Calculated properties

Within rVV10, monoclinic CdCsInTe3 (C2/c) is found to have an energy of formation of -0.62 eV per atom.

Within HSE06, corrected for spin-orbit coupling, defect chalcopyrite mercury gallium selenide is found to have a calculated least direct gap of 1.71 eV. Experimentally, it has a smallest direct gap of 1.95 eV (thiogallate, 300 K, optical).